Computed values

Zr2TiSiO8 (space group Cmmm) (uniaxially strained by -3% along [100]) was studied in rigid-ion Morse (force field), where its mean atomic volume equals 10.9 A^3/atom.
Within PBE+SOC, barium nickel arsenide (BaNi2As2) (space group C2/m) (biaxial ε∥ = -0.8%, (001) plane) is found to have a density of states within about 0.2 eV of the Fermi energy of 0.692 states/eV per atom.
CaZn3O4 (space group Amm2) (-2% biaxial strain in the (010) plane) was studied in rigid-ion Morse (force field), where its elastic strain energy equals 6.417 meV atom⁻¹ and its average in-plane normal stress (+ tensile, − compressive) equals -3.795 GPa.
Al2AsSb (space group P3m1) (in the unit cell of Ga2AsSb) was studied in GGA-PBEsol, where its mean nearest-neighbour (NN) spacing equals 2.515 angstrom and its average Al-site bond length (4 nearest neighbors) equals 2.554 angstrom.